formula  symmetry  case  method  remark  result
SnCd₂Se₃S  Cm, No. 8  Cm order with 67% unlike pairs  PET-OMAD-S (machine-learned potential)  -  mean atomic volume 28.0 Å^3/atom
CuIr  Pm3̄m, No. 221  -  optB88-vdW  -  average DOS within approximately ±0.2 eV of the Fermi level 1.551 states/eV per atom; mean magnitude of the group velocity on the Fermi surface 3.262 10⁵ m/s; spin polarisation in the vicinity of the Fermi level -5.60 %; maximum local spin moment 0.502 μB
Zr₃Pb₂O₈  C2/m, No. 12  +1.5% biaxial strain in the (010) plane  HSE06  -  theoretical energy band gap 4.58 eV
Zr2TiSnS8  P-3m1  -  MS0  doubtful: it includes the strain energy of another functional's geometry  E_form -1.28 eV per atom
ordered GeSe₀.₅Te₀.₅  -  2D slab  rMS-RPBEl  -  hole effective mass (harmonic mean over directions) 0.116 m0
SnCaCl₄  C2/m, No. 12  +3.6% biaxial strain in the (100) plane  RS-DDH  -  theoretical lowest direct band-gap energy E_dir 4.746 eV
Sn₂Pt₃NiLa₄  Cm, No. 8  +1% biaxial strain in the (010) plane  LDA (VWN)  -  average DOS within approximately ±0.2 eV of the Fermi level 0.705 states/eV per atom
C₇H₄NiO₂S₇  C2/c, No. 15  at 1 GPa  MACE-MPA-0+D3(BJ) (machine-learned potential)  -  lowest q = 0 optical phonon frequency ν_opt (minus sign if imaginary) 36.21 cm⁻¹
MgCuAgZn6  Cm  -  r2SCAN+D3(BJ)  -  average DOS within approximately ±0.2 eV of the Fermi level 0.242 states/eV per atom
ordered HgSe₀.₂Te₀.₈  I4̄m2, No. 119  -  LDA  -  mean atomic volume 32.7 Å^3/atom
In3LaAs2  P-3m1  -  r2SCAN  -  reflectance R at λ = 589 nm 66.78 %; index of refraction at 589 nm 1.976; 589 nm extinction coefficient 3.865; index of refraction at 193 nm 0.740; 193 nm extinction coefficient 2.138
V7Co  I4/mmm  -  optB88-vdW  -  average DOS within approximately ±0.2 eV of the Fermi level 0.926 states/eV per atom
CdFe₆Si  R3̄m, No. 166  no spin  LAK  doubtful: it includes the strain energy of another functional's geometry  total energy with respect to the ferromagnetically initialised solution 1178 meV per Fe atom
CuPdPSeS  Cmc2₁, No. 36  -  PBEsol  -  E_form -0.35 eV per atom
C₁₀H₁₀Br₂O₂  Cc, No. 9  at 2 GPa  r2SCAN+D3(BJ)  doubtful  average electron effective mass 4.04 m0
Na₅HF₄  C2/m, No. 12  +1% biaxial strain in the (010) plane, other dimensions held  r2SCAN  -  theoretical energy band gap 4.95 eV